Calculated properties

Co4InGe6 (I-42m), (001) surface by r2SCAN (remark: on (001), N next to Ge, H to Co and In) → dissociation barrier of adsorbed NH3 (r2SCAN) 1.04 eV, r2SCAN NH3(g) dissociative chemisorption barrier 0.51 eV, transition-state (TS) energy for NH3 splitting at the r2SCAN level 0.511 eV
terbium diselenide (P4/nmm) by r2SCAN → formation enthalpy -1.82 eV per atom
PbSb2Te4 (R-3m) by r2SCAN+rVV10 → V/N 33.4 Å³/atom
half-Heusler lanthanum platinum bismuthide (F-43m) by PBEsol → formation enthalpy -1.03 eV per atom
Ruddlesden–Popper Zr2Sr3O7 (Cmc2_1) by r2SCAN → magnetic moment per atom 0.00 Bohr magnetons per atom
HoAsO4 (I41/amd) by r2SCAN → bulk modulus B0 148 GPa
Bi4Ta2O11 (P-1) by r2SCAN → hole polaron level above the VBM 1.36 eV, STH binding energy 0.60 eV, O-centered hole polaron level depth 0.00 eV
Sc16CoGe15O56 (R-3m) by r2SCAN → formation enthalpy -2.74 eV per atom